First-principles data

* a single Mn adatom on Pt(100): RPBE (remark: the same calculation in r2SCAN+rVV10 missed its lab check on barriers) hopping diffusion barrier in the easiest direction 0.827 eV, barrier for exchange with a surface atom 0.544 eV
* amorphous In-Ga-Zn oxide (In:Ga:Zn = 4:1:1), O atom (bonded to 4 In at 2.15 to 2.28 Å), defect-free, quenched sample 6: LAK on r2SCAN geometries (remark: such values missed their lab check; a learned potential made the glass) quadrupole coupling C_Q of ¹⁷O -4.14 MHz
* Hf(CH3NCH2) adsorbed on Si-terminated HfSi(210) (axes b < c < a): RPBE//rev-vdW-DF2 (remark: the same calculation in rev-vdW-DF2 missed its lab check) formation energy (against Hf(s), CH4(g), NH3(g) and H2(g)) 2.68 eV
* Y substituting for Hf at the (011) twin boundary in monoclinic HfO2, solute on the Hf sublattice 2.2 Å from the boundary plane, charge state -1, coverage one atom per 1.13 nm²: r²SCAN (remark: not checked against measurements; no finite-size charge correction; the two grains differ in potential) segregation energy from a substitutional site in bulk HfO2 (negative if bound) -0.52 eV
* otherwise H-covered Si(001) with a (2×1) reconstruction, reaction GeH3SiH3(g) → GeH2SiH3* + H* (dissociative adsorption) at neighbouring atoms of two dimers in one row (bare Si and bare Si), surface supercell of 2.36 nm²: RPBE//r2SCAN+rVV10 (remark: r2SCAN+rVV10 missed its lab check on barriers) activation barrier (from the adsorbed state) -0.09 eV, transition-state energy (relative to the separated reactants) 0.01 eV, reverse barrier 2.08 eV, overall barrier (largest rise from any state to a later one) 0.10 eV
* α-aluminium oxide (space group R-3c, no. 167), La_Al-Zr_Al, charge +2, spin 1/2, about C1 symmetry, nucleus: Al with 6 O at 1.78 to 2.03 Å, 1.97 Å from the atom with the most spin: r2SCAN on HSE06 geometries (remark: the isotropic part lacks core polarization) isotropic ²⁷Al hyperfine coupling a -11.9 MHz, axial ²⁷Al hyperfine coupling b (A∥ = a + 2b) 0.62 MHz
* single Pd adatom on a MoTe2 monolayer: r2SCAN+rVV10 (remark: this method missed its lab check on barriers) hopping diffusion barrier in the easiest direction 0.509 eV
* oxygen vacancy near the a-SiO2/β-Ga2O3(-201) interface, distance to interface 1 = 3.0 Å, in a-SiO2, Si coordination number 2: TASK (remark: one site in one model; a metastable level in HSE06; the same calculation in HSE06 missed its lab check) transition level above valence band of β-Ga2O3 (+1/0) 0.94 eV
* m-zirconium oxide, Nb_Zr, charge -1, spin 1, about C1 symmetry, nucleus: Nb with 7 O at 2.11 to 2.28 Å, part of the defect and with the most spin: r2SCAN on HSE06 geometries (remark: transition-metal guests' couplings missed their lab check; much of the isotropic part may be the PAW potential's error; the PAW potential put a test molecule's isotropic part far off; the orbital term is left out, and may be large; in a test radical the isotropic part was over 25% off the all-electron value) isotropic ⁹³Nb hyperfine coupling a -240 MHz
* reaction RhCl(CO)2* → Rh(CO)2* + Cl* on Si-terminated MnP-type RhSi(011) (axes b < a < c) precovered with 7.6 Cl per nm², A = 1.58 nm²: RPBE//rev-vdW-DF2 (remark: the layer rearranges into a higher form than its reference, and a lower one may exist; the top lies below the separated reactants or products) energy of the transition state less that on the clean surface, both relative to the gas 2.58 eV
* intermediate of the gas-phase protolysis Ti(N(CH3)2)2Cl2 + N2H4 → Ti(N(CH3)2)2(NH2NH)Cl + HCl, multiplicity = 1, with the newly formed Ti-N bond, the pre-existing H-N bond and no other reacting bond: PW6B95-D3(BJ)//ωB97X-D3(BJ) (remark: not checked against measurements) enthalpy at 298 K relative to the separated reactants -1.8 kJ/mol
* an O vacancy in amorphous In-Sn-Zn oxide (In:Sn:Zn = 4:1:1), mean over sites, Fermi level at the conduction band minimum, against ½O2: HISS (remark: a learned potential made the glass; not checked against measurements) formation energy (charge +2) 2.88 eV